Calculated properties

Compound, Space group, Theory, Net magnetic moment [μB/atom]
HfSnO3, #148, r²SCAN+rVV10, 0.00
Sc2Al2Si2C5, #166, r²SCAN, 0.00